Computed values

crystal; system; functional; remark; result
2H-tungsten(IV) selenide; substitutional Ag on the W site; r2SCAN+rVV10; -; "closest silver–selenium distance, charge state 0 2.56 Å; Ag off-site displacement, q = 0 0.45 Å; closest silver–selenium distance, charge state -1 2.58 Å; Ag off-site displacement, q = -1 0.39 Å"
2H-MoSe2 (P63/mmc) with As on 6.25% of the Se sites (2.0×10²¹ cm⁻³); bulk layered crystal, periodic array of neutral dopants, at the undoped r2SCAN+rVV10 lattice, no spin-orbit coupling; TASK on r2SCAN+rVV10 geometries; "the same calculation in HSE06 missed its lab check; the sampled k-points may miss some valleys"; "hole effective mass from the plasma frequency 1.06 mₑ; unscreened plasma energy ħω_p 1.62 eV"
amorphous In-Ga-Zn oxide (In:Ga:Zn = 3:1:2); In atom (bonded to 7 O at 2.14 to 2.43 Å), defect-free, quenched sample 6; r2SCAN with semicore states; "such values missed their lab check, which had only other elements; a learned potential made the glass"; ¹¹⁵In NMR quadrupolar coupling parameter C_Q -138 MHz
O interstitial near the amorphous HfO2/amorphous InGaZnO4 interface; 0.5 Å into the amorphous HfO2 from interface 1, bonded to 1 O + 1 Zn at charge +2, bonded to 1 Hf + 1 In + 1 Zn at charge -2; HSE06 hybrid DFT; "one site in one model; its depth differs with its charge"; "total spin magnetic moment (q = +1) 1 μB; distance from the O atom to its nearest bonded neighbour, O, charge state +1 1.292 Å; intrinsic atomic orbital (IAO) partial charge of O in charge state +1 -0.29 e; Hirshfeld spin population of the most spin-polarized atom, O, charge state +1 0.49 μB"